Computed values

Compound; System; Theory; Remark; Initial-state O 1s binding energy relative to the average for oxygen in the defect-free film [eV]; Initial-state ΔBE(O 1s) vs. the same atom without the defect [eV]
low-density non-crystalline InGaZnO4 (mass density 5.53 g/cm³); "O atom (bonded to 2 Ga and 1 Zn; 3.93 Å from the defect) at interstitial H (charge +1; as a hydroxyl; nearest metals Ga at 2.3 Å, Ga at 2.3 Å, Zn at 2.5 Å, In at 2.9 Å and In at 3.0 Å)"; r²SCAN; "not checked against measurements; a learned potential made the glass; includes a lasting rearrangement of the glass; without the cell's charged background, about 0.2 eV higher per unit of positive charge; with the core hole its sign may differ"; 0.06; 0.06